Calculated properties

Formula & Space group & Case & Functional & Result \\
\hline
TaNi5 & Cmmm & -1.5% biaxial strain in the (001) plane & HISS & average volume per atom 11.2 Å3/atom \\
NbGeAs & P4/nmm & - & PBEsol & electronic DOS in a window of about ±0.2 eV centered on the Fermi energy 0.303 states/eV per atom; ħω_p (directional average) 2.423 eV; intraband plasma frequency ωp (E ∥ ab) 2.389 eV; Drude ħω_p (c-axis component) 2.488 eV; product of resistivity and electron mean free path, averaged over directions 33.41 10⁻¹⁶ Ω m²; ρλ perpendicular to the c-axis 31.50 10⁻¹⁶ Ω m² \\
AgGaSe₂ (silver gallium diselenide) & R3̄m & - & optB88-vdW & electronic DOS in a window of about ±0.2 eV centered on the Fermi energy 0.097 states/eV per atom \\
Mg₃ZnSi₂O₈ & Cm & +1% [001] uniaxial strain & PBEsol & average volume per atom 8.8 Å3/atom \\
Sr₄ZnTl & P4/mmm & - & PBEsol & average volume per atom 37.0 Å3/atom \\
InGa₂AlO₆ & R3̄ & at a pressure of 10 GPa & r2SCAN & lowest zone-centre optic mode frequency (negative when imaginary) 121.1 cm^-1; average lattice thermal conductivity at 300 K 9.123 W/(m·K); κL perpendicular to c at 300 K 9.518 W/(m·K); lattice thermal conductivity (κxx + κyy + κzz)/3 at 300 K with one isotope per element 9.143 W/(m·K) \\
Ba₂Ru₄Ge₂AsP & Amm2 & - & PBEsol & polycrystalline shear wave velocity 2.585 km s⁻¹; ΘD (elastic) 314.0 K \\
MgS (magnesium sulphide) & R3m & - & LDA & calculated VBM–CBM gap 3.08 eV \\
WSnO₄ & Pnna & +2.25% biaxial strain in (100), no Poisson relaxation & PBEsol & E(ε) − E(0) 8.133 meV per atom; ⟨σ∥⟩ (tension positive) 3.981 GPa \\
Sc₂O₂S (scandium oxysulphide) & P3̄m1 & - & HSE06 & calculated minimum vertical band gap 3.947 eV \\
TiSiO₄ (titanium orthosilicate) & I4̄m2 & - & PBEsol+U & calculated VBM–CBM gap 2.57 eV \\
VSnO4 & I41md & - & r2SCAN+SOC & largest local spin magnetic moment μ_spin 1.024 Bohr magnetons; maximum absolute local orbital moment 0.019 Bohr magnetons \\
Al₄Se₃SCl₄ & P3m1 & - & LDA & average volume per atom 23.9 Å3/atom \\
rock-salt indium(II) selenide & - & +2.25% biaxial strain in (001), no Poisson relaxation & optB88-vdW & lowest zone-centre optic mode frequency (negative when imaginary) 67.06 cm^-1 \\
MgAg2SnSe4 & P-42m & on the lattice of MgAg2SnS4 & PBEsol & calculated VBM–CBM gap 0.00 eV \\
Ca₃NF₃ & Pm3̄m & - & HSE12 & calculated minimum vertical band gap 3.708 eV \\